First-principles data

compound & case & method & remark & ¹⁷O quadrupole coupling constant (C_Q) [MHz] \\
\hline
amorphous InGaZnO4 (a-InGaZnO4) & O atom (bonded to 1 In and 3 Zn; 3.07 Å from the defect) at an O vacancy holding one H (charge +1; as H on metal; the missing O was bonded to 1 In, 1 Ga and 2 Zn; nearest metals Zn at 2.1 Å, Ga at 2.1 Å, In at 2.1 Å, Zn at 2.3 Å and Zn at 3.3 Å) & HSE06 on r2SCAN geometries & such values missed their lab check; a learned potential made the glass & 3.15 \\